Task: estimate the HSE06 result for the (-201) twin boundary in monoclinic ZrO2 (remark: not checked against measurements).
Answer: interfacial energy of the grain boundary 1.409 J/m²

Task: estimate the RPBE result for the Σ9 (114)[1-10] symmetric tilt grain boundary in bcc Mo (remark: the same calculation in r2SCAN missed its lab check).
Answer: interfacial energy of the grain boundary 1.856 J/m²

Q: What does PBEsol give for the Σ5 (430)/(100)[001] asymmetric tilt grain boundary in rock-salt TiN (remark: not checked against measurements)?
A: The interfacial energy of the grain boundary is 2.186 J/m².

Task: estimate the RPBE result for (303̄2)[12̄10] STGB in hcp Ti (remark: the same calculation in r2SCAN missed its lab check; may depend on the cell's size).
Answer: interfacial energy of the grain boundary 0.585 J/m²

Task: estimate the r2SCAN result for the Σ25 (430)[001] symmetric tilt grain boundary in diamond-cubic C (remark: not checked against measurements).
Answer: interfacial energy of the grain boundary 3.778 J/m² and excess volume per unit area 0.06 Å

Task: estimate the RPBE result for the asymmetric 41° intergranular boundary (1 0 1̄ 2̄)/(1̄ 6 5̄ 1̄6) in Ru (hcp) (remark: not checked against measurements).
Answer: specific grain boundary energy 2 J/m²

Task: estimate the r2SCAN result for the Σ3 (111̄)/(1̄1̄5) [11̄0] asymmetric tilt grain boundary in silver, fcc phase (remark: this method missed its lab check; a lower structure may exist; may depend on the cell's size; the boundary is a wide layer).
Answer: specific grain boundary energy 0.433 J/m² and excess volume per unit area 0.14 Å

Task: estimate the r2SCAN result for the (101̄4) twin GB in MoP (WC prototype) (remark: not checked against measurements; a lower structure may exist).
Answer: specific grain boundary energy 1.657 J/m² and excess volume per unit area 0.35 Å